Formula & System & Functional & Remark & Result \\
\hline
one calcium atom on free-standing monolayer 1H-MoTe$_2$ with oxygen in place of one tellurium of the upper face & adsorption site on approach from below & r2SCAN+rVV10 & the spin state depends on the k-mesh & Hirshfeld moment of Ca 0.00 μB; net spin moment 0.0 μB \\
clean InAs(110) slab & surface In atom (bonded to 3 As, and to O of the adsorbate; 0.3 Å below the adsorbate-free surface's top heavy atom) beside the adsorbed product of the step MeOH → OMe* + H* (MeOH dissociates at a bond to H), adsorbate coverage of 0.64 per nm² & HSE06 ΔSCF on r2SCAN+rVV10 geometries & its lab check passed, but had no case like this; its calibration, in a metal, may not carry over; the product may have lower forms & core-level In 3d5/2 binding energy (from the vacuum level of the adsorbate-free surface, calibrated to one measured line) 448.75 eV \\
RuCl(CO)$_3$* + AlH$_3$Cl* -> RuHCl(CO)$_3$* + AlH$_2$Cl* on Al/Ru-terminated RuAl (110) & - & r2SCAN+rVV10//rev-vdW-DF2 & the same calculation in rev-vdW-DF2 missed its lab check; the slab's lower magnetic state isn't used; further bonds break past the saddle & activation barrier from the separately adsorbed reactants 0.94 eV \\
clean Mo(110) + 4.8 F/nm² & recoil ejection of MoF2 from the surface, kick along the outward normal to the group MoF2 as a whole with ligands that it shared with its neighbours, which has 10 Mo-Mo and 4 F-Mo bonds to the surface and whose Mo lies 1.37 Å below the highest atom, 0.84 nm² cell at 0 K & r2SCAN meta-GGA & this method missed its lab check on differences between elements' cohesive energies & frozen-atom removal energy (to take neutral MoF2 far away with every atom frozen) 10.75 eV \\